Simulation summary

1. Zn,W-codoped polar orthorhombic ZrO2 (Pca2₁) with 3.12% Zn and 3.12% W on the cation sites, stress-free, one quasi-random Zr30ZnWO64 cell, single domain, axis 1 the long one and 3 along the polarization as counted from fluorite: r2SCAN+rVV10 clamped-ion piezoelectric stress constant e33 0.65 C m⁻², relaxed-ion minus clamped-ion piezoelectric constant e33 -2.46 C m⁻², elastic stiffness coefficient C33, clamped-ion contribution 425 GPa
2. noncentrosymmetric orthorhombic Pca2₁ polymorph of Hf0.25Zr0.75O2, stress-free, one quasi-random Zr24Hf8O64 cell, single domain, axis 1 the long one and 3 along the polarization as counted from fluorite: r2SCAN+rVV10 clamped-ion piezoelectric stress constant e33 0.65 C m⁻², relaxed-ion minus clamped-ion piezoelectric constant e33 -2.24 C m⁻², elastic stiffness coefficient C33, clamped-ion contribution 431 GPa
3. wurtzite-structure AlN with 50% of its cation sites occupied by Sc, (0001) film at -3% biaxial strain, one quasi-random Al24Sc24N48 cell, single domain: r2SCAN+rVV10 clamped-ion piezoelectric stress constant e33 -0.65 C m⁻², relaxed-ion minus clamped-ion piezoelectric constant e33 3.04 C m⁻², elastic stiffness coefficient C33, clamped-ion contribution 344 GPa
4. wurtzite AlN co-doped with Ca (8.33% of cation sites) and Zr (8.33% of cation sites), (0001) film at +3% biaxial strain, one quasi-random Al40Ca4Zr4N48 cell, single domain: r2SCAN+rVV10 clamped-ion piezoelectric stress constant e33 -0.31 C m⁻², relaxed-ion minus clamped-ion piezoelectric constant e33 2.81 C m⁻², elastic stiffness coefficient C33, clamped-ion contribution 373 GPa
5. wurtzite-structure ZnO with 66.7% of its cation sites occupied by Mg, (0001) film at -1% biaxial strain, one quasi-random Mg32Zn16O48 cell, single domain: r2SCAN+rVV10 clamped-ion piezoelectric stress constant e33 -0.32 C m⁻², relaxed-ion minus clamped-ion piezoelectric constant e33 1.78 C m⁻², elastic stiffness coefficient C33, clamped-ion contribution 287 GPa
6. polar o-HfO2 with 6.25% of the cations replaced by Be and 3.12% of the O sites left vacant as compensation, stress-free, one quasi-random Hf30Be2O62 cell, single domain, axis 1 the long one and 3 along the polarization as counted from fluorite: r2SCAN+rVV10 clamped-ion piezoelectric stress constant e33 0.54 C m⁻², relaxed-ion minus clamped-ion piezoelectric constant e33 -1.71 C m⁻², elastic stiffness coefficient C33, clamped-ion contribution 450 GPa
7. polar o-ZrO2 with 3.12% of the cations replaced by Ni and 1.56% of the O sites left vacant as compensation, stress-free, one quasi-random Zr31NiO63 cell, single domain, axis 1 the long one and 3 along the polarization as counted from fluorite: r2SCAN+rVV10 clamped-ion piezoelectric stress constant e33 0.62 C m⁻², relaxed-ion minus clamped-ion piezoelectric constant e33 -2.09 C m⁻², elastic stiffness coefficient C33, clamped-ion contribution 416 GPa
8. Ce-alloyed polar Pca2₁ HfO2 with Ce on 12.5% of cation sites, (001) film at 0% biaxial strain, one quasi-random Hf28Ce4O64 cell, single domain, axis 1 the long one and 3 along the polarization as counted from fluorite: r2SCAN+rVV10 clamped-ion piezoelectric stress constant e33 0.62 C m⁻², relaxed-ion minus clamped-ion piezoelectric constant e33 -2.18 C m⁻², elastic stiffness coefficient C33, clamped-ion contribution 436 GPa